Computed values

Formula & Case & Method & Remark & Result \\
\hline
amorphous InGaZnO$_4$ with a low mass density of 5.24 g cm⁻³ & O atom (bonded to 1 In, 1 Ga and 1 Zn at 1.82 to 2.05 Å) (the lower in coupling of 2 such), defect-free, melt-quenched sample 5 & r2SCAN meta-GGA & such values missed their lab check; a learned potential made the glass; the sign means little, as η is near 1 & quadrupole coupling C_Q of ¹⁷O -4.18 MHz; field-gradient asymmetry η 0.92 \\
amorphous oxide with a metal composition of In:Ga:Zn = 2:1:1 & O atom (bonded to 2 In and 1 Ga; 3.38 Å from the defect) at interstitial H (charge -1; as H on metal; nearest metals In at 1.9 Å, In at 1.9 Å, In at 2.9 Å, Zn at 3.3 Å and Ga at 3.4 Å) & LAK on r²SCAN geometries & such values missed their lab check; a learned potential made the glass; usually not the lowest form at this charge & quadrupole coupling C_Q of ¹⁷O 2.91 MHz \\
amorphous indium-gallium oxide (1:1 In:Ga) & O atom (bonded to 1 In and 2 Ga; 3.39 Å from the defect) at an O vacancy holding one H (charge -1; as H on metal; the missing O was bonded to 3 In; nearest metals In at 1.7 Å, In at 1.9 Å, In at 2.4 Å, Ga at 3.4 Å and In at 3.4 Å) & LAK on r²SCAN geometries & such values missed their lab check; a learned potential made the glass; metals trap two of the electrons, and in HSE06 such forms are almost never as stable as charge +1 & quadrupole coupling C_Q of ¹⁷O 5.01 MHz \\